First-principles data

When a S–Zr defect pair (S_N–Zr_Al) in wurtzite aluminium nitride (charge 0, spin 1, about C3v symmetry, nucleus: Al with 4 N at 1.89 to 1.92 Å, 4.38 Å from the atom with the most spin) is calculated with PBEsol on HSE06 geometries, the quadrupole coupling constant C_Q(²⁷Al) is 3.45 MHz and the net spin within the atom's Voronoi cell is 0.013 electrons.
We ran r²SCAN on HSE06 geometries on substitutional Os on the Al site in sapphire (aluminium oxide) (charge -2, spin 1/2, about C1 symmetry, nucleus: Al with 6 O at 1.74 to 2.05 Å, 3.53 Å from the atom with the most spin) (remark: this charge is never the stable one) and found that its quadrupole coupling constant C_Q(²⁷Al) is -10.1 MHz and its net spin within the atom's Voronoi cell is 0.002 electrons.